* NiGeO3 in No. 148, on the lattice of NiTiO3: HSE06 mean distance to the nearest neighbour 1.920 Å, mean distance from the Ge site to its 6 nearest neighbours 1.925 Å